Calculations on ordered PuAs0.25P0.75 (No. 221) with r²SCAN yield a volume per atom of 24.0 A^3/atom. Calculations on a neutral Ga vacancy (site 1 of 2) in InGaN2 (Amm2) (32-atom cell, from the pure elements) with r2SCAN+rVV10 yield a defect formation energy of 7.25 eV. With PET-OMAD-S (machine-learned potential), we obtain for BeCu2SiTe4 (No. 121) a B0 of 59 GPa. With GGA-PBEsol, we obtain for Fe3B(010) surface (No. 62) (6.5 Å thick film) a DOS within ~0.2 eV of EF of 0.849 states/eV per atom, a spin polarization around the Fermi energy of -20.79 % and a maximum spin magnetic moment on a single atom of 2.458 μ_B. Calculations on InSn2Sb(110) surface (No. 122) (9.3 Å thick film) with GGA-PBEsol yield a surface energy σ of 0.54 J m⁻². Calculations on KCd2Zn2As3 (No. 166) with r²SCAN (remark: doubtful: the gap is so narrow that the bands may be inverted) yield a hole effective mass (harmonic mean over directions) of 0.082 mₑ. Calculations on Ca2MnFe3C4 (No. 5) with PET-OMat-S (machine-learned potential) yield a polycrystalline transverse sound velocity of 4.061 km/s and a Debye temperature from elastic constants of 601.5 K. Calculations on Nb4AlB (P4/mcc) with GGA-PBEsol yield a volume per atom of 15.2 A^3/atom. Calculations on P substituting for Mg in MgAl2O4 (Cmcm) (1 in 10) with r²SCAN yield a ΔE_sub of 7.08 eV. With HSE06, we obtain for a neutral Sr-on-Ba antisite (14-fold site) in Ba2Sr2Cu (P4/mmm) (30-atom cell, from the pure elements) (remark: doubtful: it includes the strain energy of another functional's geometry) a defect formation energy of -0.01 eV. Calculations on Sc3Mn2PdGe3 (No. 38) with GGA-PBEsol (remark: not the ground state) yield a lowest optical phonon frequency at Γ (imaginary shown as negative) of 98.59 cm⁻¹. With HSEsol, we obtain for TaAlN2(11-20) surface (No. 156) (4.7 Å thick film) an ionisation energy of 3.49 eV.